Al1 Cs1 S1 Se1 (Ama2, no. 40), -0.5% [001] uniaxial strain
functional: HSE06
theoretical minimum vertical band gap: 3.989 eV

CsScTe2 (P63/mmc)
functional: r2SCAN
density ρ: 4.953 g/cm³
⟨dNN⟩: 3.179 Å
lattice parameter along the a axis: 4.356 Å
lattice parameter c: 17.67 Å
average nearest-neighbor distance at the 6-coordinate Sc site: 2.979 Å

O1 P1 Sc1 Sr1 (Pmc2_1, no. 26)
functional: r²SCANh
theoretical Eg: 2.23 eV

Cu3Au-type Pt3In
functional: SCAN
E_f: -0.46 eV per atom

GaAlPBi (P3m1)
functional: PBEsol
stiffness matrix element C44: 21.98 GPa
ν (Hill average): 0.305
aggregate compressional wave velocity VP: 4.079 km/s
vt (polycrystal): 2.159 km/s
θD from elastic constants: 244.3 K

copper gold telluride (CuAuTe2) (P3m1, no. 156)
functional: OFR2
V/N: 26.4 Å³/atom

B1 Cl2 K1 Se3 Zn2 (R32, no. 155)
functional: r2SCAN
hole effective mass (harmonic mean over directions): 0.580 m0

indium aluminum gallium arsenide (InAl2Ga2As5) (Imm2, no. 44)
functional: r²SCAN+SOC
me*: 0.08 m0